Computed values

DFT-LDA run on ScZr2In3 (Cmmm), (100) surface, 13.2 Å film (remark: doubtful: it includes the strain energy of another functional's geometry) finished: surface energy = 1.4 J/m²